Simulation summary

When a freestanding sheet of WMoS₂Te₂ [Cm] (3 layers) is calculated with r²SCAN+D3(BJ), the hole effective mass (harmonic mean over directions) is 2.547 m_e.
We ran SevenNet-0 (machine-learned potential) on TaPtSe4 [C2/c] (remark: doubtful: it includes the strain energy of another functional's geometry) and found that its formation enthalpy is -0.59 eV/atom.